crystal; symmetry; case; theory; result
monoclinic hafnium(IV) oxide; P21/c; bromine atom occupying an oxygen lattice site, q = -1, 3-fold coordinated O site, host O–Hf bond lengths 2.04–2.14 Å; r²SCAN; "Bader charge of O (one atom 4.4 Å from the defect's centre) -1.33 e; Bader charge of Hf (one atom 4.5 Å from the defect's centre) 2.63 e; Bader charge of Hf (one atom 5.2 Å from the defect's centre, the lower in value of 2 sorts there) 2.44 e; Bader charge of Hf (one atom 5.2 Å from the defect's centre, the higher in value of 2 sorts there) 2.55 e"
monoclinic zirconium(IV) oxide; -; silicon atom occupying a zirconium lattice site complexed with a chlorine atom occupying an oxygen lattice site, q = -1, 3-fold coordinated O site, host O–Zr bond lengths 2.05–2.16 Å; r²SCAN; "Bader charge of O (one atom 1.9 Å from the defect's centre) -1.48 e; Bader charge of O (one atom 2.4 Å from the defect's centre) -1.52 e; Bader charge of O (one atom 2.5 Å from the defect's centre) -1.30 e; Bader charge of Zr (one atom 2.8 Å from the defect's centre) 2.54 e; Bader charge of O (one atom 3.0 Å from the defect's centre, the lower in value of 2 sorts there) -1.30 e; Bader charge of O (one atom 3.0 Å from the defect's centre, the higher in value of 2 sorts there) -1.24 e"
A-lanthanum sesquioxide; -; germanium atom occupying a lanthanum lattice site complexed with an aluminum atom occupying a lanthanum lattice site, in the q = -1 charge state; r²SCAN; "Bader charge of O (one atom 3.6 Å from the defect's centre) -1.41 e; Bader charge of O (mean over 2 atoms 4.4 Å from the defect's centre) -1.40 e; Bader charge of O (one atom 4.5 Å from the defect's centre) -1.40 e; Bader charge of O (one atom 4.9 Å from the defect's centre) -1.37 e; Bader charge of La (one atom 5.0 Å from the defect's centre) 2.09 e; Bader charge of O (one atom 5.3 Å from the defect's centre) -1.41 e"